First-principles data

ZrO2 in the tetragonal P42/nmc phase with 12.5% cerium substitution on the cation sublattice, lattice-matched to the polar phase's (001) plane under 0% biaxial strain, own minimum-energy orientation, cation disorder from a single Zr28Ce4O64 SQS by LDA (remark: the same calculation in r2SCAN+rVV10 missed its lab check) => mean static relative permittivity at constant strain 43.6, out-of-plane static permittivity at fixed strain, fourfold axis in plane 52.6, minimum principal value of the static relative permittivity tensor at fixed strain 22.2, intermediate principal static dielectric constant at constant strain 52.4, highest principal static k value at fixed strain 56.1
P21/c ZrO2 with 12.5% of the cations replaced by Al and 6.25% by Mo, zero stress, one Zr26Al4Mo2O64 special quasirandom structure (SQS) by HSE (remark: the monoclinic phase is strongly distorted) => mean static relative permittivity at constant strain 22.7, minimum principal value of the static relative permittivity tensor at fixed strain 16.8, intermediate principal static dielectric constant at constant strain 23.2, highest principal static k value at fixed strain 28.0
rutile-structured TiO2 with 1 magnesium substituted for titanium and 1 missing oxygen atom per 8 formula units, SnO2-clamped (101) epitaxial film, most stable arrangement identified, space group P1, ideal rutile axis convention, fixed-strain monodomain values at 0 K by LDA (remark: the same calculation in r2SCAN+rVV10 missed its lab check; for one orientation of the dopants; the cell is polar, so this may be a frozen ferroelectric's response; undoped rutile TiO2 comes out much too soft) => avg. static dielectric constant κ 94.1, static relative permittivity along the film normal 108, total (electronic + ionic) dielectric constant along a 71.4, static dielectric tensor component ε_bb 63.0, c-axis static dielectric constant 148
polar orthorhombic (Pca21) HfO2 with 6.25% Si on the cation sites, the dopants filling adjacent cation planes in turn, normal to the b axis, fully relaxed Hf30Si2O64 supercell by HSE (remark: the polar phase is strongly distorted; linear only in small fields) => mean static relative permittivity at constant strain 25.7, static k value along the long a-axis at fixed strain 18.3, static dielectric constant along b at fixed strain 27.6, ε_33^S (static, polar axis c) 31.0
ZrO2 (Pca2₁) doped with Ge at 6.25% of the cation sublattice, (111)-oriented film at +2% biaxial strain, single Zr30Ge2O64 special quasirandom structure by r2SCAN+rVV10 (remark: not checked against measurements; the polar phase is strongly distorted) => mean static relative permittivity at constant strain 30.7, static dielectric constant normal to the film at fixed strain 32.1, mean electronic dielectric constant 4.97, static k value along the long a-axis at fixed strain 20.5, static dielectric constant along b at fixed strain 33.3, ε_33^S (static, polar axis c) 38.5
monoclinic (P21/c) HfO2 with W on 12.5% of the cation sites and compensating vacancies on 6.25% of the cation sites, stress-free, one quasi-random Hf26W4O64 cell by LDA => mean static relative permittivity at constant strain 18.4, minimum principal value of the static relative permittivity tensor at fixed strain 15.7, intermediate principal static dielectric constant at constant strain 18.5, highest principal static k value at fixed strain 20.8
monoclinic (P21/c) Hf0.5Zr0.5O2 with La on 6.25% of the cation sites and F on 3.12% of the anion sites, stress-free, one quasi-random Hf15Zr15La2O62F2 cell by LDA => mean static relative permittivity at constant strain 18.9, minimum principal value of the static relative permittivity tensor at fixed strain 15.8, intermediate principal static dielectric constant at constant strain 19.5, highest principal static k value at fixed strain 21.6
polar orthorhombic (Pca21) ZrO2 with Ni on 3.12% of the cation sites and compensating vacancies on 1.56% of the O sites, stress-free, one quasi-random Zr31NiO63 cell by r2SCAN+rVV10 => mean static relative permittivity at constant strain 24.5, static k value along the long a-axis at fixed strain 21.0, static dielectric constant along b at fixed strain 26.0, ε_33^S (static, polar axis c) 26.6
cation–anion co-doped tetragonal ZrO2 (P42/nmc) with Sc on 3.12% of cation sites and Cl on 1.56% of anion sites, zero stress, one Zr31ScO63Cl special quasirandom structure (SQS) by GGA-PBEsol (remark: the same calculation in r2SCAN+rVV10 missed its lab check; functionals disagree widely) => mean static relative permittivity at constant strain 77.3, minimum principal value of the static relative permittivity tensor at fixed strain 19.4, intermediate principal static dielectric constant at constant strain 94.1, highest principal static k value at fixed strain 118.2
tetragonal polymorph of ZrO2 (P42/nmc) with 3.12% of its cation sites taken by Ba and 6.25% by Nb, zero stress, one Zr29Nb2BaO64 special quasirandom structure (SQS) by HSE (remark: the same calculation in r2SCAN+rVV10 missed its lab check; the tetragonal cell is distorted, and is tetragonal only on average; the cell is held, and may deform if free) => mean static relative permittivity at constant strain 43.0, minimum principal value of the static relative permittivity tensor at fixed strain 20.7, intermediate principal static dielectric constant at constant strain 51.1, highest principal static k value at fixed strain 57.1
Sn-substituted rutile TiO2 (1 Sn_Ti per 8-f.u. cell), commensurately strained (110) film on MoO2, single Cm domain at 0 K, indexed on the ideal rutile cell with a ≤ b, fixed-strain boundary conditions by LDA (remark: the same calculation in r2SCAN+rVV10 missed its lab check; the cell is polar, so this may be a frozen ferroelectric's response; undoped rutile TiO2 comes out much too soft) => avg. static dielectric constant κ 57.0, static relative permittivity along the film normal 69.2, total (electronic + ionic) dielectric constant along a 50.0, static dielectric tensor component ε_bb 50.0, c-axis static dielectric constant 70.9
HfO2 in the tetragonal P42/nmc structure with Sc replacing 6.25% of the cations, charge-balanced by vacancies on 1.56% of the O sites, lattice-matched to the polar phase's (111) plane under +3% biaxial strain, own minimum-energy orientation, cation disorder from a single Hf30Sc2O63 SQS by LDA (remark: the same calculation in r2SCAN+rVV10 missed its lab check; the tetragonal cell is distorted, and is tetragonal only on average) => mean static relative permittivity at constant strain 28.1, static ε^S_33 in the film frame, fourfold axis at ~55° to the film normal 21.7, minimum principal value of the static relative permittivity tensor at fixed strain 18.8, intermediate principal static dielectric constant at constant strain 24.9, highest principal static k value at fixed strain 40.5